crystal, symmetry, functional, remark, mixing energy relative to TaC and MoC in the Fm3̄m structure [meV/atom]
Mo₃TaC₄, Pm3̄m, hybrid DFT (HSE06), doubtful: it includes the strain energy of another functional's geometry, 1.922